{"formula": "α-cristobalite SiO2(101) with 4.9 single silanols per nm²", "case": "reaction O-H* + Ti(NEtMe)4 → O-Ti(NEtMe)3* + HNEtMe (first ligand exchange), 1.63 nm² cell", "xc": "RPBE//r²SCAN+rVV10", "remark": "r2SCAN+rVV10 missed its lab check on barriers; a higher saddle may lie on the way; the saddle covers only a later part of the step", "activation barrier (from the start of the path) [eV]": 0.47, "transition-state energy (relative to the separated reactants) [eV]": 0.58, "overall barrier (largest rise from any state to a later one, desorption included) [eV]": 0.58}